Q: What does optB86b-vdW give for Zr3CoNi2Ga3 (P-62m) (on the lattice of Zr3CoNi2Al3)?
A: The electronic DOS in a window of about ±0.2 eV centered on the Fermi energy is 0.709 states/eV per atom.

Q: What does PBEsol give for Zn3CdMgO5 (No. 44)?
A: The harmonic mean of the directional hole effective masses is 0.505 m0, the G_Hill is 33.73 GPa, the Young's modulus E in the Hill approximation is 93.18 GPa, the Poisson's ratio (Hill) is 0.381 and the longitudinal wave velocity of the polycrystalline aggregate is 5.673 km/s.

Q: What does PET-OMat-S (machine-learned potential) give for Zn3SiAl (P63mc) (remark: doubtful: it relaxed to a cell whose proportions differ from the given one's by over 8%)?
A: The atomic volume is 15 Å³ per atom.

Task: estimate the HSE06 result for magnesium boron nitride (Mg3BN3) (No. 123) (-1.6% biaxial strain in the (001) plane).
Answer: calculated minimum direct band gap 1.746 eV